With r2SCAN, we obtain for AgSeF6 (space group Fm-3m) (remark: without LO-TO splitting) an ω_max(Γ) of 474 cm^-1.
With r2SCAN+rVV10, we obtain for Ba2SrSnO (space group Imma) (remark: has imaginary modes; without LO-TO splitting) an ω_max(Γ) of 322 cm^-1.
Calculations on Ba2S3 (space group I4_1md) with r2SCAN+rVV10 (remark: without LO-TO splitting) yield an ω_max(Γ) of 478 cm^-1.
With r2SCAN, we obtain for NdMnPO (space group P4/nmm) (remark: without LO-TO splitting) an ω_max(Γ) of 495 cm^-1.
Calculations on Cd4TeSeS2 (space group I-42m) with r2SCAN+rVV10 (remark: without LO-TO splitting) yield an ω_max(Γ) of 271 cm^-1.
Calculations on 2H-NbSe2 (space group P6_3/mmc) with r2SCAN+rVV10 (remark: without LO-TO splitting) yield an ω_max(Γ) of 302 cm^-1.
With r2SCAN+U, we obtain for Ba3Bi2FeO9 (space group P-3m1) (remark: without LO-TO splitting) an ω_max(Γ) of 588 cm^-1.
With r2SCAN, we obtain for hemimorphite (Zn4Si2O7(OH)2·H2O) (remark: without LO-TO splitting) an ω_max(Γ) of 3725 cm^-1.
Calculations on Cu4ZrTe4 (space group I-42m) with r2SCAN+rVV10 (remark: without LO-TO splitting) yield an ω_max(Γ) of 254 cm^-1.
With r2SCAN, we obtain for AuScSnS3 (space group Cmcm) (remark: without LO-TO splitting) an ω_max(Γ) of 354 cm^-1.
With r2SCAN+U, we obtain for Li4FeSbO6 (space group C2) (remark: without LO-TO splitting) an ω_max(Γ) of 649 cm^-1.
With r2SCAN+U, we obtain for Mg2CoV2O8 (space group Cmce) (remark: without LO-TO splitting) an ω_max(Γ) of 904 cm^-1.
With r2SCAN+U, we obtain for IrV3O9 (space group C2/c) (remark: without LO-TO splitting) an ω_max(Γ) of 966 cm^-1.
Calculations on Ti2Rh6B (space group Fm-3m) with r2SCAN (remark: without LO-TO splitting) yield an ω_max(Γ) of 664 cm^-1.
Calculations on AgMn3O8 (space group C2/m) with r2SCAN+U (remark: without LO-TO splitting) yield an ω_max(Γ) of 842 cm^-1.
With r2SCAN, we obtain for CsTh2(PO4)3 (space group C2/c) (remark: without LO-TO splitting) an ω_max(Γ) of 1138 cm^-1.